DFT results

Ca2LaCBi (P4/mmm) by r2SCAN+rVV10 → interband ε2 averaged over 800–2500 nm 5.9